Within rVV10, Hf3TaSe6Te2 (P2/m) is found to have an electronic DOS in a window of about ±0.4 eV centered on the Fermi energy of 0.321 states/eV per atom, a VRH shear modulus G of 22.97 GPa, a Young's modulus E in the Hill approximation of 56.30 GPa and a ν<sub>H</sub> of 0.226. Within r2SCAN, CdMgPt<sub>4</sub>La<sub>4</sub> (C2/m, monoclinic) is found to have an electronic DOS in a window of about ±0.4 eV centered on the Fermi energy of 0.657 states/eV per atom, a max. Γ phonon freq. (computed cell) of 273.8 1/cm and a ΔH<sub>mix</sub> relative to La<sub>2</sub>Pt<sub>2</sub>Mg (Immm) and La<sub>2</sub>Pt<sub>2</sub>Cd (Immm) of -4.111 meV/atom. Al<sub>4</sub>CuAg (P4/mcc, tetragonal) was studied in vdW-DF-cx, where its electronic DOS in a window of about ±0.4 eV centered on the Fermi energy equals 0.320 states/eV per atom. LuYBi2 (C2/m) was studied in r²SCAN+SOC, where its electronic DOS in a window of about ±0.4 eV centered on the Fermi energy equals 0.153 states/eV per atom. Sn<sub>2</sub>MgAs<sub>2</sub> (C2/m, monoclinic) was studied in AM05, where its electronic DOS in a window of about ±0.4 eV centered on the Fermi energy equals 0.282 states/eV per atom. CuC2P3 (Cmcm) was studied in LDA, where its electronic DOS in a window of about ±0.4 eV centered on the Fermi energy equals 0.314 states/eV per atom. Zr2Pt2Se7Te (P3m1) (+1% uniaxial strain along [1-100]) was studied in optB86b-vdW, where its electronic DOS in a window of about ±0.4 eV centered on the Fermi energy equals 0.270 states/eV per atom. Ga<sub>2</sub>Ru (P4/mmm, tetragonal) was studied in r²SCAN+D3(BJ), where its electronic DOS in a window of about ±0.4 eV centered on the Fermi energy equals 0.360 states/eV per atom. Y<sub>6</sub>Ge<sub>3</sub>Se<sub>2</sub>S (C2/m, monoclinic) was studied in WC, where its electronic DOS in a window of about ±0.4 eV centered on the Fermi energy equals 0.277 states/eV per atom. Within AM05, AlB2-type TaB<sub>2</sub> is found to have an electronic DOS in a window of about ±0.4 eV centered on the Fermi energy of 0.320 states/eV per atom. PdCoSr<sub>2</sub>N (P4/mmm, tetragonal) was studied in LDA, where its electronic DOS in a window of about ±0.4 eV centered on the Fermi energy equals 0.476 states/eV per atom. Within r²SCAN+SOC, ZrTi2N3 (P4/mmm) is found to have an electronic DOS in a window of about ±0.4 eV centered on the Fermi energy of 0.397 states/eV per atom. GaAl<sub>2</sub>MoSc<sub>2</sub> (C2/m, monoclinic) was studied in LDA, where its electronic DOS in a window of about ±0.4 eV centered on the Fermi energy equals 0.709 states/eV per atom and its max. Γ phonon freq. (computed cell) equals 444.6 1/cm. Ti4Ta3VMn2 (Amm2) was studied in HSE06 (remark: doubtful: it relaxed to a cell whose proportions differ from the given one's by over 8%), where its electronic DOS in a window of about ±0.4 eV centered on the Fermi energy equals 0.663 states/eV per atom and its ΔH<sub>mix</sub> relative to Ti<sub>2</sub>V<sub>2</sub>Mn (I4/mmm) and Ti<sub>2</sub>Ta<sub>2</sub>Mn (I4/mmm) equals 47.91 meV/atom. Within LDA+U, ZnCa (P4/mmm, tetragonal) (fixed EuZn cell) is found to have an electronic DOS in a window of about ±0.4 eV centered on the Fermi energy of 0.691 states/eV per atom. In<sub>4</sub>AuCu (P4/mmm, tetragonal) was studied in rMS-RPBEl, where its electronic DOS in a window of about ±0.4 eV centered on the Fermi energy equals 0.309 states/eV per atom.